* tetragonal CoPtCu2 (space group I4/mmm), (100) facet, 7.3 Å thick layer: EAM (force field) surface energy 2.2 J/m^2